First-principles data

- TaF5 adsorbed on a free monolayer of MoS2, coverage 0.72 per nm², intact: r2SCAN+rVV10 min. d(Ta–S), adsorbate Ta to surface S 2.96 angstrom, largest adsorption-induced change in Ta-F bond length 0.032 angstrom